* Hf3TiO8 (space group P-1): r2SCAN magnetization M 0.00 μB/atom
* Na2Sr2N (space group P-3m1): r2SCAN+rVV10 magnetization M 0.00 μB/atom
* sodium auride (space group Fm-3m, No. 225): r2SCANh magnetization M 0.00 μB/atom
* HfZrC (space group C2/m, No. 12): r2SCAN magnetization M 0.00 μB/atom
* MgSn2WO6 (space group R3, No. 146): r2SCAN magnetization M 0.00 μB/atom
* In3GaSb4 (space group I-42m, No. 121): HSE06+D3 magnetization M 0.00 μB/atom
* MgGeWO6 (space group P4_2nm, No. 102): r2SCAN+U magnetization M 0.00 μB/atom
* V3W6Mo2 (space group C2/m, No. 12): r2SCAN magnetization M 0.00 μB/atom
* CeHfSbO6 (space group P312, No. 149): HSE06 (remark: the magnetic order is undecided) magnetization M 0.11 μB/atom
* LiLa3Se4 (space group I4/mmm): LAK magnetization M 0.00 μB/atom
* TiCo6Ga5 (space group Cmmm, No. 65): r2SCAN magnetization M 0.00 μB/atom
* Dy3PbC (space group Pm-3m): r2SCAN (remark: 4f moments left out) magnetization M 0.00 μB/atom
* Ba2PbTiO6 (space group Amm2, No. 38): r2SCAN magnetization M 0.00 μB/atom
* Na2Li2BaBi2 (space group R-3m, No. 166): HSE06+D3 magnetization M 0.00 μB/atom
* Bi2MgTiO6 (space group P21/c): HSE06 magnetization M 0.00 μB/atom
* Ag2CoFeO4 (space group R-3m, No. 166): r2SCAN+U magnetization M 0.00 μB/atom